Calculated properties

With r2SCAN+rVV10, we obtain for the band of the symmetric Ge-Si stretch of Si bonded to two Cl and two Ge (mixed with the symmetric Si-Cl stretch of Cl bonded to Si; motion of the slab's own bonds; one mode per cell) at the reacting site after the step SiCl2(g) → SiCl2* (at the two atoms of one dimer (bare Ge and bare Ge)) on Si (001) (2×1 phase, H-capped elsewhere) (2.4 nm² surface cell) (remark: the product may have lower forms; less sure, as it couples to atoms that were held) a harmonic vibrational wavenumber ν̃ of 304 cm^-1.
With rev-vdW-DF2, we obtain for the band of the antisymmetric C-H stretch of CH3 bonded to O (16 modes per cell) on α-cristobalite SiO2(101) with 4.9 OCH3 per nm² (1.6 nm² cell) (remark: such values missed their lab check in r2SCAN+rVV10) an intensity-weighted mean harmonic frequency of 2995 cm^-1.
With DFT (PBEsol), we obtain for the band of the rock of NH2 bonded to Mo (one mode per cell) at the reacting site after the step N-MoF5* + NH3 → N-MoF4(NH2)* + HF (earlier: MoF6 binds at N-H and loses F as HF; one surface proton had also moved) on β-phase Si3N4 (0001) surface with areal densities of 6.0 NH2/nm² and 6.0 NH/nm² (1.5 nm² surface cell) (remark: such values missed their lab check in r2SCAN+rVV10; the product may have lower forms) a harmonic vibrational wavenumber ν̃ of 696 cm^-1.
With r2SCAN+rVV10, we obtain for the band of the O-H stretch of weakly hydrogen-bonded OH bonded to two Al (the higher in wavenumber of 2 such; 2 modes per cell) at the reacting site after the step O-H* + MoOCl4 → O-MoOCl3* + HCl on hydroxyl-covered (0001) face of alpha-Al2O3 with 15.3 bridged OH groups/nm² (1.4 nm² surface cell) (remark: such values missed their lab check in r2SCAN+rVV10; the product may have lower forms) an intensity-weighted mean harmonic frequency of 3714 cm^-1 and a vibrational wavenumber in the harmonic approximation with hydrogen exchanged for deuterium of 2704 cm^-1.